{"formula": "the gas-phase dissociative ionization e⁻ + GaCl(AsH3) → GaCl⁺ + AsH3 + 2 e⁻", "xc": "PBE0-D3(BJ)//ωB97X-D3(BJ)", "remark": "not checked against measurements", "thermodynamic energy threshold E_thr at 0 K [eV]": 9.97}
{"formula": "cobalt disilicide", "case": "(112) slab, fluorite-type, no reconstruction, stoichiometric stepped surface with (111) terraces ending in a full Si-Co-Si layer, edge termination ranked second in stability by PBEsol at the midpoint of the chemical potential range, minimum coordination number 5 (on Si)", "xc": "PBEsol", "remark": "not checked against measurements", "E_surf [J/m²]": 2.22}
{"formula": "ordered Hf0.5Zr0.5O2", "sg": "Pc", "case": "Be interstitial migration, an ordered alloy, path: the lowest for long-range travel along one line, charge +2", "xc": "PBEsol", "remark": "not checked against measurements", "E_mig [eV]": 0.89}
{"formula": "[CeF(OH)(H2O)6]²⁺ complex in water", "case": "geometry: square antiprism, spin state: singlet", "xc": "B3LYP-D4/C-PCM with no outer waters", "harmonic frequency of the highest-energy normal mode [cm-1]": 3830}
{"formula": "indium gallium oxide (amorphous, 2 In per 1 Ga)", "case": "In atom (bonded to 5 O; to 6 O without the defect; 2.46 Å from the defect) at an O vacancy (charge +2; the missing O was bonded to 2 In and 1 Ga; nearest metals Ga at 1.8 Å, In at 2.5 Å, In at 2.6 Å, In at 2.9 Å and In at 3.4 Å)", "xc": "HSE06 on r2SCAN geometries", "remark": "such values missed their lab check, which had only other elements; a learned potential made the glass; includes a lasting rearrangement of the glass; the sign means little, as η is near 1", "¹¹⁵In C_Q [MHz]": -277}
{"formula": "tetragonal (P42/nmc) HfO2 with V on 12.5% of the cation sites and compensating vacancies on 3.12% of the cation sites", "case": "stress-free, one quasi-random Hf27V4O64 cell", "xc": "r2SCAN+rVV10", "remark": "the tetragonal cell is distorted, and is tetragonal only on average", "density [g/cm³]": 9.482, "effective frequency of the polar phonons [cm-1]": 269}
{"formula": "Ir(C2H4)(acac) adsorbed on Ir(211)", "case": "acac: acetylacetonate", "xc": "r2SCAN+rVV10//rev-vdW-DF2", "remark": "the same calculation in rev-vdW-DF2 missed its lab check", "ΔE_form (ref. Ir(s), CH4(g), H2O(g), H2(g)) [eV]": 4.90}
{"formula": "underdense amorphous InGaZnO4 of density 5.53 g/cm³", "case": "O atom (bonded to 2 In and 1 Zn; 3.84 Å from the defect) at an O vacancy holding two H (charge +2; as one H on metal and a hydroxyl; the missing O was bonded to 2 In, 1 Ga and 1 Zn; nearest metals Ga at 1.7 Å, Zn at 2.0 Å, In at 2.6 Å, In at 2.9 Å and Ga at 3.1 Å)", "xc": "r2SCAN", "remark": "not checked against measurements; a learned potential made the glass; without the cell's charged background, about 0.2 eV higher per unit of positive charge; with the core hole its sign may differ", "initial-state O 1s core-level shift (CLS) from the mean O binding energy in the defect-free film [eV]": -0.03, "initial-state oxygen 1s core-electron binding energy minus that of the same atom without the defect [eV]": 0.28}
{"formula": "the reaction Al(Me-amd)Cl* → Al(Me-amd)* + Cl* on Al-terminated RuAl(100)", "case": "Me-amd: N,N'-dimethylacetamidinate", "xc": "harmonic transition-state theory on r2SCAN+rVV10//rev-vdW-DF2", "remark": "the same calculation in rev-vdW-DF2 missed its lab check on barriers", "log10 of the forward rate constant in s⁻¹ at 200 °C": 9.1, "log10 of the forward rate constant in s⁻¹ at 300 °C": 9.9, "log10 of the forward rate constant in s⁻¹ at 400 °C": 10.4, "log₁₀(k_−1/s⁻¹), reverse step, per site with θ = 1 for each reacting adsorbate, T = 300 °C": 12.7}
{"formula": "fragmentation of adsorbed SiCl3CH2CHCH2 into CH2CHCH2 and SiCl3 adspecies on Si-terminated NiSi2(111)", "xc": "r2SCAN+rVV10//rev-vdW-DF2", "remark": "the same calculation in rev-vdW-DF2 missed its lab check", "reaction barrier measured from the adsorbed reactant [eV]": 1.51, "ETS − E(gas-phase reactant) [eV]": 0.19}
{"formula": "PtSi", "sg": "Pnma", "case": "(111) surface, outer planes as cut: Pt/Si/Pt/Si2 at depths of 0.0/0.8/1.1/1.2 Å, axes: 5.7 × 3.6 × 6.0 Å", "xc": "rev-vdW-DF2", "remark": "not checked against measurements", "work function Φ [eV]": 5.23, "observed": "PtSi (Pnma): work function 5.4 eV (300 K)"}
{"formula": "HfI4 adsorbate on a fluorinated m-HfO2(-111) slab, 18.3 F atoms/nm²", "case": "undissociated, 0.76 molecules/nm²", "xc": "HSE06-D3//r2SCAN+rVV10", "remark": "not checked against measurements; the surface is metastable, as it has a lower form; at best metastable, as a reacted form is lower in r2SCAN+rVV10; a bond of the surface opens", "adsorption energy, defined as E(adsorbate/surface) − E(surface) − E(free adsorbate) [eV]": -1.39}
{"formula": "ZrO2/SiO2 on Si(001)", "case": "model's 6 O atoms bonded to one Si and one Zr in the amorphous SiO2 on the channel's upper face in a stack", "xc": "PBEsol on HSE06 geometries", "remark": "atoms' shifts narrowly missed their lab check; one small model of the interface", "average initial-state O 1s BE shift vs. the mean BE inside a-SiO2 on the channel's top face [eV]": -0.51, "minimum O 1s core-electron binding energy (CEBE) shift in the initial-state picture, relative to the mean CEBE inside the amorphous SiO2 atop the channel [eV]": -0.95, "maximum initial-state O 1s core-level shift relative to the mean line inside the amorphous SiO2 on the upper face of the channel [eV]": -0.17}
{"formula": "the reaction CH3I* → CH3* + I* on N/Ti-terminated TiN(100)", "xc": "rev-vdW-DF2", "C–I distance in the transition state, breaking bond [Å]": 2.72, "ν‡ (magnitude of the imaginary frequency, fixed slab) [cm-1]": 298, "net atomic Bader charges summed over the adsorbate in the transition state [e]": -0.54, "ZPVE correction to the forward barrier height [eV]": -0.08}
{"formula": "the gas-phase reaction Al(dmap)3 + H2O → Al(OH)(dmap)2 + Hdmap", "case": "dmap: 1-dimethylamino-2-propoxo", "xc": "transition-state theory on ωB97M(2)//PBE0-D3(BJ)", "remark": "not checked against measurements; the barrier from the reactants' complex may be much higher", "log10(k′/s⁻¹), with k′ the pseudo-first-order rate constant at 100 Pa co-reactant and 200 °C": -1.9, "log10(k′/s⁻¹), with k′ the pseudo-first-order rate constant at 100 Pa co-reactant and 300 °C": -1.4, "log10(k′/s⁻¹), with k′ the pseudo-first-order rate constant at 100 Pa co-reactant and 400 °C": -0.9}
{"formula": "α-In2Se3 homobilayer (both tetrahedrally coordinated sides at the outer surfaces) switching from AbBcA BaCcB to AbBcA CbAaC by interlayer sliding", "case": "-4% in-plane biaxial strain, sites labeled bottom to top, uppercase for anions and lowercase for cations", "xc": "LDA", "remark": "not checked against measurements; a layer's own planes slip at some shifts, so it may keep its form only by symmetry", "lattice parameter fixed to that of the isolated monolayer at the same strain [Å]": 3.822, "electrostatic potential step change (top − bottom, in vacuum) [mV]": -54.0, "half the magnitude of the change in 2D out-of-plane polarization on switching [pC/m]": 0.239, "maximum interlayer shear stress [MPa]": 345}
{"formula": "gaseous Ta2I10 in the saturated vapor over solid Ta2I10", "case": "molecular crystal, space group P-1, 1 formula unit per primitive cell, hypothetical packing copied from the Nb analogue", "xc": "rev-vdW-DF2", "remark": "this method missed its lab check on differences between like compounds; melting and decomposition are ignored; the crystal's vibrations may need more k-points; this functional's sublimation energies depend on the pseudopotentials", "mole fraction at T(P_vap = 1 Torr)": 3.1e-06}
{"formula": "3C-silicon carbide", "sg": "F-43m", "case": "Bi_C", "xc": "HSE06", "nearest-neighbour Bi–Si distance, charge state +2 [Å]": 2.35, "off-center displacement of Bi (charge state +2) [Å]": 0.04, "nearest-neighbour Bi–Si distance, charge state +1 [Å]": 2.34, "off-center displacement of Bi (charge state +1) [Å]": 0.00}
{"formula": "[Cu(C2H3N3)(H2O)5]2+ = [Cu(C2H2N3)(H2O)5]+ + H+ (aqueous)", "case": "ligand, in any protonation state: 1,2,4-triazole", "xc": "ωB97M-V/C-PCM//B3LYP-D4 with no outer waters and a literature proton hydration energy", "remark": "the same calculation in ωB97M-V/SMD missed its lab check", "negative base-10 logarithm of the acid dissociation constant at 25 °C": 3.2}
{"formula": "Cl⁻ + VOCl⁺ ion-pair channel of gas-phase VOCl2 under electron impact", "xc": "PBE0-D3(BJ)//ωB97X-D3(BJ)", "remark": "not checked against measurements", "thermodynamic energy threshold E_thr at 0 K [eV]": 9.33}
{"formula": "wurtzite-structure AlN with 8.33% of its cation sites occupied by La", "case": "(0001) film, equibiaxial strain -2%, one SQS realization, cell contents Al44La4N48", "xc": "r2SCAN", "remark": "not checked against measurements", "c-axis longitudinal acoustic velocity with piezoelectric stiffening [km/s]": 10.05}
{"formula": "Mo(110) (clean surface)", "case": "tetrakis(dimethylamido)molybdenum adsorbed on a full inhibitor layer of bis(dimethylamino)dimethylsilane (bound by SiMe2(NMe2)2 → SiC6H17N2* + ½ H2; 2.0 per nm²), less one molecule per cell,, 1.54 nm² supercell", "xc": "transition-state theory on rev-vdW-DF2//r2SCAN+rVV10", "remark": "not checked against measurements; the inhibitors move aside, over an unknown barrier; with estimated vibrations", "Arrhenius activation energy of molecular desorption at 250 °C [eV]": 1.43, "log10[k_des,mol (s⁻¹)] at 150 °C": 5.2, "log10[k_des,mol (s⁻¹)] at 250 °C": 8.5, "log10[k_des,mol (s⁻¹)] at 350 °C": 10.7}
{"formula": "reaction [Co(NH3)3(H2O)3]²⁺ ⇌ [Co(NH3)3(OH)]⁺ + 2 H2O + H⁺ in aqueous solution", "xc": "r2SCAN-D4/SMD//B3LYP-D4 with no outer waters and a literature proton hydration energy", "remark": "the same calculation in ωB97M-V/SMD missed its lab check; the method's mean absolute error on like measurements is 4.0 log units", "negative base-10 logarithm of the acid dissociation constant at 25 °C": 6.6}
{"formula": "β-silicon nitride", "case": "V_N, N site surrounded by 3 Si atoms averaging 1.73 Å away, m_tot(q = +3) = 0 μB, m_tot(q = +2) = 1 μB", "xc": "r2SCAN", "remark": "one charge is never the lowest (negative U); such values missed their lab check", "Franck–Condon relaxation energy in charge state +3 after a vertical transition from charge state +2 [eV]": 1.56, "Huang–Rhys factor S for relaxation in charge state +3 from the geometry of charge state +2": 50, "effective phonon energy ħΩ in charge state +3, along the +3/+2 configuration coordinate [meV]": 28, "Franck–Condon relaxation energy in charge state +2 after a vertical transition from charge state +3 [eV]": 2.01, "Huang–Rhys factor S for relaxation in charge state +2 from the geometry of charge state +3": 53, "effective phonon energy ħΩ in charge state +2, along the +3/+2 configuration coordinate [meV]": 35}
{"formula": "ZrCl4 adsorbed on θ-TaN(0001), with a full layer of NH in the places of the next N", "case": "coverage 1.12 per nm², intact", "xc": "vdW-DF2", "remark": "not checked against measurements; an idealized termination", "adsorption energy, defined as E(adsorbate/surface) − E(surface) − E(free adsorbate) [eV]": -0.54}
{"formula": "isolated neutral Ne–Sc atom pair", "case": "state: lowest found, energy reference: free atoms", "xc": "scalar-relativistic Hartree-Fock", "remark": "not checked against measurements", "energy relative to the separated atoms at R = 0.125 Å [eV]": 10507.8, "energy relative to the separated atoms at R = 0.15 Å [eV]": 7681.0, "energy relative to the separated atoms at R = 0.2 Å [eV]": 4439.3, "energy relative to the separated atoms at R = 0.25 Å [eV]": 2776.3, "energy relative to the separated atoms at R = 0.3 Å [eV]": 1858.5, "energy relative to the separated atoms at R = 0.35 Å [eV]": 1318.6}
{"formula": "polar orthorhombic (Pca21) ZrO2 with Ge on 6.25% of the cation sites", "case": "(111) film at +2% biaxial strain, one quasi-random Zr30Ge2O64 cell, uniform polarization reversal with the polar and spacer layers swapping roles", "xc": "r2SCAN", "remark": "the same calculation in r2SCAN+rVV10 missed its lab check; the polar phase is strongly distorted; real films switch at far lower fields", "intrinsic coercive field for forward switching, from the steepest slope of the energy path [MV/cm]": 3.0, "theoretical intrinsic coercivity from the steepest slope of the polarization-reversal path, backward [MV/cm]": 3.0}
{"formula": "gaseous Si(NCO)2", "case": "name: bis(isocyanato)silicon", "xc": "binary-encounter-Bethe (BEB) theory on Hartree-Fock orbitals with an ωB97M-V threshold", "remark": "not checked against measurements", "electron-impact total ionization cross section (TICS) at 10 eV [Å²]": 0.0540, "electron-impact total ionization cross section (TICS) at 12 eV [Å²]": 0.389, "electron-impact total ionization cross section (TICS) at 15 eV [Å²]": 1.22, "electron-impact total ionization cross section (TICS) at 20 eV [Å²]": 2.98, "electron-impact total ionization cross section (TICS) at 30 eV [Å²]": 6.32, "electron-impact total ionization cross section (TICS) at 50 eV [Å²]": 9.46}
{"formula": "reaction between adsorbed cyclo[C(C(CH3)2)CHCHC(CH3)(O)CHCH] and adsorbed O that yields adsorbed cyclo[C(C(CH2)(CH3))CHCHC(CH3)(O)CHCH] and OH on Ru(10-11)", "xc": "harmonic transition-state theory on r2SCAN+rVV10//rev-vdW-DF2", "remark": "the same calculation in rev-vdW-DF2 missed its lab check on barriers", "lg(kf/s⁻¹) at 200 °C, site-normalised, unit coverages": -0.7, "lg(kf/s⁻¹) at 300 °C, site-normalised, unit coverages": 1.8, "lg(kf/s⁻¹) at 400 °C, site-normalised, unit coverages": 3.5, "log₁₀(k_−1/s⁻¹), reverse step, per site with θ = 1 for each reacting adsorbate, T = 300 °C": 1.7}
{"formula": "aqueous-phase Si–Cl hydrolysis of Si(OH)3-Cl by H2O", "case": "associative pathway in pure water, 3 extra explicit H2O", "xc": "LC-ωPBE-D3(BJ)/SMD//B3LYP-D4", "remark": "this method missed its lab check", "relative Gibbs energy of the pre-reactive complex (25 °C, separated reactants as zero) [kJ/mol]": 6.6, "Gibbs free energy change at 25 °C from the separated reactants to transition state 1 (Si-O bond-forming step) [kJ/mol]": 45.0, "Gibbs energy of the addition intermediate at 25 °C measured from the isolated reactants [kJ/mol]": 24.3, "G(TS2) − G(separated reactants) for the Si–Cl bond-breaking step at 25 °C [kJ/mol]": 27.3, "Gibbs energy ΔG of the post-reactive complex relative to the reactants at infinite separation (25 °C) [kJ/mol]": -16.7}
{"formula": "reaction InF2(OH)(g) → InF(OH)(g) + F(g)", "xc": "r2SCAN-D4//ωB97X-D3(BJ)", "remark": "not checked against measurements", "bond dissociation energy at 0 K [eV]": 4.36}
{"formula": "intermediate of the gas-phase ligand exchange Ti(N(CH3)2)2Cl2 + AlH3 → TiH(N(CH3)2)Cl2 + AlH2(N(CH3)2)", "case": "S = 0, new bonds formed and old bonds not yet broken", "xc": "PBE0-D3(BJ)//ωB97X-D3(BJ)", "remark": "not checked against measurements", "ΔH(298 K) relative to separated reactants [kJ/mol]": -134.6}